Computed values

orthorhombic HfO$_{2}$ in #29, defect pair of nitrogen incorporated on the oxygen sublattice and titanium incorporated on the hafnium sublattice (NO–TiHf), charge-state-specific ground-state geometry / r²SCAN (remark: not checked against measurements) / relaxation volume ΔV$_{rel}$ of the -1 charge state, Fermi energy at the valence band edge -1.2 Å3 / relaxation volume in charge state -1 with the Fermi level at the conduction band minimum -3.0 Å3 / slope of defect formation energy vs. (001) biaxial tensile strain, charge state -1, Fermi level at VBM 39 meV/% / formation energy change per unit tensile strain under [100] uniaxial stress, q = -1, E$_{F}$ at the valence band maximum 20 meV/%
Ta2N in P-31m, interstitial H, another low site, H next to 6 Ta and 2 N, 2.14 Å from the nearest ideal Ta site / r²SCAN (remark: rough, from a coarse k-mesh) / relaxation volume ΔV$_{rel}$ 1.0 Å3
β-Ga2O3 in C2/m, Re on Ga's site, in its lowest form at each charge / HSE (remark: not checked against measurements) / relaxation volume ΔV$_{rel}$ of the +3 charge state, Fermi energy at the valence band edge 6.0 Å3 / relaxation volume in charge state +3 with the Fermi level at the conduction band minimum 28.2 Å3
zinc-blende Si$_{0.5}$Ge$_{0.5}$, chromium incorporated on the silicon sublattice (CrSi), ordered alloy, lowest-energy configuration for each charge state / HSE (remark: not checked against measurements) / relaxation volume ΔV$_{rel}$ of the -1 charge state, Fermi energy at the valence band edge 5.6 Å3 / relaxation volume in charge state -1 with the Fermi level at the conduction band minimum 8.5 Å3 / (dE_f/dε_∥)_min over orientations, (001) biaxial strain, tension positive, q = -1, E$_{F}$ = E$_{VBM}$ -82 meV/% / (dE_f/dε_∥)_max over orientations, (001) biaxial strain, tension positive, q = -1, E$_{F}$ = E$_{VBM}$ -17 meV/% / dE_f/dε for uniaxial stress ∥ [110] (ε > 0 in tension, q = -1, E$_{F}$ = E$_{VBM}$, min. over orientations) -88 meV/% / maximum strain derivative of the defect formation energy over orientations, uniaxial tension along [110], charge state -1, Fermi level at the VBM 9 meV/%
diamond cubic Si in Fd-3m, As on Si's site next to a vacancy of Si, in the lowest form on its migration path / r²SCAN (remark: this method missed its lab check) / relaxation volume ΔV$_{rel}$ of the -1 charge state, Fermi energy at the valence band edge -12.6 Å3 / relaxation volume in charge state -1 with the Fermi level at the conduction band minimum -9.7 Å3
4H-SiC, yttrium incorporated on the silicon sublattice (YSi), charge-state-specific ground-state geometry / HSE (remark: not checked against measurements) / Ω$_{rel}$ at q = 0 13.9 Å3 / slope of the defect formation energy versus biaxial strain in the (001) plane (tensile positive) for charge state 0 -417 meV/% / rate of change of the formation energy with uniaxial-stress tensile strain along [100], q = 0, lowest value over orientations -170 meV/% / dE_f/dε for uniaxial stress ∥ [100] (ε > 0 in tension, q = 0, max. over orientations) -155 meV/%
rutile GeO$_{2}$ in #136, defect pair of fluorine incorporated on the oxygen sublattice and a germanium vacancy defect (FO–VGe), charge-state-specific ground-state geometry / DD-r2SCAN (remark: not checked against measurements) / relaxation volume ΔV$_{rel}$ of the -2 charge state, Fermi energy at the valence band edge 6.0 Å3 / relaxation volume in charge state -2 with the Fermi level at the conduction band minimum -10.7 Å3
sinoite (Si$_{2}$N$_{2}$O), fluorine incorporated on the oxygen sublattice (FO), charge-state-specific ground-state geometry / r²SCAN (remark: not checked against measurements) / relaxation volume ΔV$_{rel}$ of the -1 charge state, Fermi energy at the valence band edge -2.7 Å3 / relaxation volume in charge state -1 with the Fermi level at the conduction band minimum -13.3 Å3 / slope of defect formation energy vs. (001) biaxial tensile strain, charge state -1, Fermi level at VBM 103 meV/% / formation energy change per unit tensile strain under [100] uniaxial stress, q = -1, E$_{F}$ at the valence band maximum 79 meV/%
tetragonal NbAl$_{3}$ in #139, copper incorporated on the aluminum sublattice (CuAl), Wyckoff position 2b (Al), D0_22 phase / r²SCAN / point-defect relaxation volume from a 256-site supercell calculation -1.4 Å3 / minimum interatomic distance between the defect atom and Nb 2.74 Å / Bader net charge of the copper atom forming the defect -0.67 e
C54 TiSi2 in Fddd, Pt on Ti's site / r²SCAN (remark: not checked against measurements) / relaxation volume ΔV$_{rel}$ -1.3 Å3 / slope of the defect formation energy versus biaxial strain in the (001) plane (tensile positive) 11 meV/% / ∂E$_{form}$/∂ε for [100] uniaxial loading with free lateral relaxation, tensile strain positive 34 meV/%
monoclinic ZrO$_{2}$ in #14, titanium interstitial defect (Ti$_{\mathrm{i}}$), most stable configuration on the diffusion path / HSE (remark: not checked against measurements) / relaxation volume ΔV$_{rel}$ of the +2 charge state, Fermi energy at the valence band edge 6.9 Å3 / relaxation volume in charge state +2 with the Fermi level at the conduction band minimum 5.8 Å3
rutile SnO$_{2}$ in #136, defect pair of indium incorporated on the tin sublattice and an oxygen vacancy defect (InSn–VO), charge-state-specific ground-state geometry / r²SCAN (remark: not checked against measurements) / relaxation volume ΔV$_{rel}$ of the +1 charge state, Fermi energy at the valence band edge 3.9 Å3 / relaxation volume in charge state +1 with the Fermi level at the conduction band minimum 12.4 Å3 / slope of defect formation energy vs. (001) biaxial tensile strain, charge state +1, Fermi level at VBM -28 meV/% / formation energy change per unit tensile strain under [100] uniaxial stress, q = +1, E$_{F}$ at the valence band maximum -6 meV/%
hexagonal TaSi$_{2}$ in #180, tantalum vacancy defect (VTa) / r²SCAN / point-defect relaxation volume from a 243-site supercell calculation -4.5 Å3 / vacancy-to-nearest-Si distance 2.46 Å
β-Si3N4 in P63/m, As on Si's site, in its lowest form at each charge / r²SCAN (remark: not checked against measurements) / relaxation volume ΔV$_{rel}$ of the -1 charge state, Fermi energy at the valence band edge 5.3 Å3 / relaxation volume in charge state -1 with the Fermi level at the conduction band minimum 3.0 Å3 / slope of defect formation energy vs. (001) biaxial tensile strain, charge state -1, Fermi level at VBM -237 meV/% / dE_f/dε for uniaxial stress ∥ [100] (ε > 0 in tension, q = -1, E$_{F}$ = E$_{VBM}$, min. over orientations) -152 meV/% / maximum strain derivative of the defect formation energy over orientations, uniaxial tension along [100], charge state -1, Fermi level at the VBM 18 meV/%
wurtzite GaN in P63mc, Cu on Ga's site, in its lowest form at each charge / DD-r2SCAN (remark: not checked against measurements) / Ω$_{rel}$ at q = 0 0.2 Å3 / slope of the defect formation energy versus biaxial strain in the (001) plane (tensile positive) for charge state 0 -22 meV/% / rate of change of the formation energy with uniaxial-stress tensile strain along [100], q = 0, lowest value over orientations -21 meV/% / dE_f/dε for uniaxial stress ∥ [100] (ε > 0 in tension, q = 0, max. over orientations) 0 meV/%
wurtzite AlN, carbon incorporated on the nitrogen sublattice (CN), charge-state-specific ground-state geometry / DD-r2SCAN (remark: not checked against measurements) / Ω$_{rel}$ at q = 0 3.9 Å3 / slope of the defect formation energy versus biaxial strain in the (001) plane (tensile positive) for charge state 0 -137 meV/% / rate of change of the formation energy with uniaxial-stress tensile strain along [100], q = 0, lowest value over orientations -54 meV/% / dE_f/dε for uniaxial stress ∥ [100] (ε > 0 in tension, q = 0, max. over orientations) -46 meV/%